At the LAK on r2SCAN geometries level, a Zn atom (neighbours O at 1.93, 2.03 and 2.06 Å; H at 1.72 Å; nearest metal Ga at 2.78 Å; 1.72 Å from the defect) at an O vacancy holding one H (charge -1; as H on metal; the missing O was bonded to 2 In and 2 Zn; nearest metals Zn at 1.9 Å, In at 2.0 Å, In at 2.5 Å, Zn at 2.8 Å and In at 3.5 Å) in InGaZnO<sub>4</sub> (amorphous, quench rate = 270 K/ps) (remark: such values missed their lab check; a learned potential made the glass; metals trap two of the electrons, and in HSE06 such forms are almost never as stable as charge +1; includes a lasting rearrangement of the glass) shows a quadrupole coupling C_Q of ⁶⁷Zn of -19.7 MHz and a field-gradient asymmetry η of 0.76.